First-principles data

According to GGA-PBEsol, Hf$_{4}$GaSnN$_{2}$ [P$\bar{6}$m2] has a density of states within about 0.4 eV of the Fermi level of 0.348 states/eV per atom.
According to r²SCAN, MgCuSi [P31m] has a density of states within about 0.4 eV of the Fermi level of 0.372 states/eV per atom.
At the HSEsol level, La6TaO12 [R-3] shows a density of states within about 0.4 eV of the Fermi level of 0.717 states/eV per atom.
At the BEEF-vdW level, Mg$_{2}$RuCoSb$_{2}$ [C2/c] shows a density of states within about 0.4 eV of the Fermi level of 0.566 states/eV per atom, a spin polarisation near the Fermi level of 1.74 % and a largest spin moment on one atom of 0.571 μB.
According to GGA-PBEsol, a substitutional chromium impurity at the manganese site (Cr$_{\mathrm{Mn}}$) in Ag$_{4}$Mn$_{3}$Te$_{8}$ [R$\bar{3}$m] (1/6 substitution) has a density of states within about 0.4 eV of the Fermi level of 0.552 states/eV per atom, a spin polarisation near the Fermi level of 11.03 %, a net spin moment of the cell of 19.1 μB and a largest spin moment on one atom of 3.393 μB.
According to r2SCAN+D3(BJ)-ATM, VNbO$_{4}$ [I$\bar{4}$m2] (remark: doubtful: the average over energy may be far from the value at the Fermi level itself, and can even change the other way) has a density of states within about 0.4 eV of the Fermi level of 0.380 states/eV per atom.
According to v2-sregTM, Cd substituting for Pd in Be12Pd [I4/mmm] (1 in 4) has a density of states within about 0.4 eV of the Fermi level of 0.206 states/eV per atom.
At the HISS level, a neutral Ga vacancy in YCu3Ga2 [Cmmm] (36-atom cell) shows a density of states within about 0.4 eV of the Fermi level of 0.309 states/eV per atom.